Task: estimate the DFT-r2SCAN result for Li3PrPm2Se6 in #12.
Answer: average volume per atom 25 Å³ per atom

Q: What does DFT-r2SCAN give for In2Ga3Bi in #12?
A: The DOS(EF) (with SOC) is 0.37 per eV per atom.

Q: What does DFT-r2SCAN give for EuNi2Cu3 in #191?
A: The spectral reflectance R(λ) at 450 nm is 56 %, the spectral reflectance R(λ) at 550 nm is 53 %, the spectral reflectance R(λ) at 633 nm is 60 % and the spectral reflectance R(λ) at 650 nm is 61 %.

Q: What does r2SCAN shifted to the HSE06 gap give for CaCu3(P2O7)2 in P21/c?
A: The direct-transition absorption onset at α = 1 × 10⁴ cm⁻¹ is 3.95 eV, the calculated absorption edge offset above Eg is 0.04 eV, the direct-transition absorption onset at α = 10 × 10⁴ cm⁻¹ is 4.25 eV, the α_direct at λ = 589 nm is 0.00 per μm and the ideal solar cell efficiency η (thickness L = 0.5 μm, direct absorption) is 0.0 %.

Task: estimate the r2SCAN+rVV10 result for Li4Ba3Sb4 in #71.
Answer: threshold photon energy ħω_ib for interband absorption 0.96 eV, αs (opaque sample) 67 %, luminous transmittance of a 10 nm thick film 48 %, bandwidth of hyperbolic dispersion 0.00 eV and average interband ε₂ between 800 and 2500 nm 1.5

Task: estimate the DFT-r2SCAN result for La3FeGaS7 in #173.
Answer: average net Bader charge per La atom 1.95 e, average net Bader charge per Fe atom 1.08 e, average net Bader charge per Ga atom 1.31 e and average net Bader charge per S atom -1.18 e

Q: What does DFT-r2SCAN give for calcium pyroniobate in #4?
A: The compression modulus is 124 GPa.

Task: estimate the DFT-r2SCAN result for the Mössbauer hyperfine parameters of 155Gd in GdNiGeSi in #63.
Answer: gadolinium isomer shift δIS (rel. to source in SmPd3 matrix) 0.61 mm/s, quadrupole coupling eQV_zz at the Gd site 2.72 mm/s, electric field gradient Vzz at Gd 6.17 ×10²¹ V/m² and electric field gradient asymmetry η at the gadolinium nucleus 0.66

Q: What does DFT-r2SCAN give for Ti5GeSb2 in #140?
A: The DOS at EF is 0.80 per eV per atom.

Q: What does r2SCAN+U give for Mg4Mn5Te3O18 in #15?
A: The me* along b is 0.38 m0, the electron effective mass at 11° from the normal to the ab plane is 0.41 m0 and the me* (11° from [100]) is 0.42 m0.

Q: What does r2SCAN+U give for Mg3Cr4(PO4)6 in P-1?
A: The magnetic moment is 0.0 μ_B/atom.

Q: What does DFT-r2SCAN give for Sc5HfCo6 in #65?
A: The saturation magnetic polarisation Js is 0.12 T and the electron spin polarisation at εF is 33 %.

Q: What does DFT-r2SCAN give for Au5In3 in #65?
A: The Au–In nearest-neighbor distance is 2.82 Å and the NN Au–Au separation is 2.94 Å.

Q: What does r2SCAN+U give for Cs2Pu3O6 in #12?
A: The electric field gradient Vzz at Cs is -16.6 ×10²¹ V/m², the electric field gradient asymmetry η at the cesium nucleus is 0.02, the magnitude of the Cs quadrupole coupling constant is 1.37 MHz and the highest-frequency Cs NQR line is 0.294 MHz.

Q: What does DFT-r2SCAN give for Ba2Pd4In3Sn in P-4m2?
A: The Pd–In nearest-neighbor distance is 2.72 Å, the Pd–Sn nearest-neighbor distance is 2.75 Å and the Ba–Pd nearest-neighbor distance is 3.50 Å.

Task: estimate the DFT-r2SCAN result for Mg2Ir2B in #65.
Answer: imaginary dielectric function ε2 (interband only) at 3 eV 8.2 and imaginary dielectric function ε2 (interband only) at 5 eV 9.1